First-principles data

Q: What does PBEsol give for Sc incorporated on the C sublattice in zinc-blende silicon carbide (+3 charge state, Sc relaxes to an interstitial-like position next to the vacated site) (remark: from a small supercell, whose images affect the defect strongly)?
A: The scandium–silicon separation (2 closest Si atoms neighbouring Sc or its initial position) is 2.33 Å, the Sc–Si stretching force constant for the 2 nearest Si atoms among the neighbors of Sc and of its initial site is 13.2 eV/Å², the scandium–carbon separation (4 closest C atoms neighbouring Sc or its initial position) is 2.44 Å, the Sc–C stretching force constant for the 4 nearest C atoms among the neighbors of Sc and of its initial site is 1.9 eV/Å², the d(Sc–Si) for the 3rd–4th closest Si atoms among the neighbours of Sc and of its original site is 2.78 Å and the Sc–Si stretching force constant for the 3rd to 4th nearest Si among the neighbors of Sc and of its initial site is 4.4 eV/Å².